Simulation summary

[HSE06 hybrid DFT] InGaZnO4 in P2/m, tin replacing gallium paired with a zinc-site vacancy, Ga and Zn ordered in rows, charge 0, spin 1/2, about C1 symmetry, nucleus: In with 6 O at 2.13 to 2.22 Å, 2.22 Å from the atom with the most spin, the lower in isotropic coupling's size of 2 such (remark: this charge is never the stable one; the isotropic part lacks core polarization): principal ¹¹⁵In hyperfine value (smallest in size) = -168 MHz, principal ¹¹⁵In hyperfine value (middle in size) = -171 MHz, principal ¹¹⁵In hyperfine value (largest in size) = -173 MHz
[HSE06 hybrid DFT] c-In2O3, gallium replacing indium, charge +1, spin 1/2, on the In site with 6 O at a mean 2.18 Å, about C1 symmetry, nucleus: In with 6 O at 2.12 to 2.32 Å, 4.85 Å from the atom with the most spin (remark: the isotropic part lacks core polarization): principal ¹¹⁵In hyperfine value (smallest in size) = -60.5 MHz, principal ¹¹⁵In hyperfine value (middle in size) = -64.4 MHz, principal ¹¹⁵In hyperfine value (largest in size) = -64.7 MHz
[HSE06 hybrid DFT] baddeleyite-type HfO2, indium replacing hafnium paired with an oxygen-site vacancy, charge +2, spin 1/2, on the O site with 3 Hf at a mean 2.08 Å, about C1 symmetry, nucleus: In with 6 O at 2.09 to 2.22 Å, part of the defect, 2.2 Å from the atom with the most spin (remark: the isotropic part lacks core polarization): principal ¹¹⁵In hyperfine value (smallest in size) = -122 MHz, principal ¹¹⁵In hyperfine value (middle in size) = -127 MHz, principal ¹¹⁵In hyperfine value (largest in size) = -131 MHz
[HSE06 hybrid DFT] B4 ZnO, indium replacing zinc paired with a zinc-site vacancy, charge 0, spin 1/2, about C1 symmetry, nucleus: In with 4 O at 1.98 to 2.16 Å, part of the defect, 4.56 Å from the atom with the most spin (remark: the isotropic part lacks core polarization): principal ¹¹⁵In hyperfine value (smallest in size) = -3.21 MHz, principal ¹¹⁵In hyperfine value (middle in size) = -3.53 MHz, principal ¹¹⁵In hyperfine value (largest in size) = -3.72 MHz
[HSE06 hybrid DFT] cubic InP in F-43m, oxygen replacing phosphorus, charge 0, spin 1/2, about Td symmetry, nucleus: In with 1 O at 2.31 Å and 3 P at 2.58 to 2.59 Å, 2.31 Å from the atom with the most spin, mean of 4 alike (remark: the isotropic part lacks core polarization): principal ¹¹⁵In hyperfine value (smallest in size) = 808 MHz, principal ¹¹⁵In hyperfine value (middle in size) = 808 MHz, principal ¹¹⁵In hyperfine value (largest in size) = 887 MHz